Calculated properties

crystal & space group & system & functional & computed band gap [eV] \\
\hline
SrPdO3 & P6322 & - & B3PW91 & 3.75 \\
TaRuAs & F-43m & - & PBEsol+DMFT & 0.56 \\
Y3N2 & R-3m & with the lattice vectors of Sc3N2 & PBEsol & 0.00 \\
GaSnSe3 & P-31m & - & HSE06+D3(BJ) & 0.56 \\
CdScSe2 & R-3m & - & HSE06 & 0.00 \\
Sc2InAl & P4/mmm & - & WC & 0.00 \\
CoNi3Ga4Ge4 & I-42m & - & TASK & 0.00 \\
CaCuGa2Si & Imm2 & - & PBEsol & 0.00 \\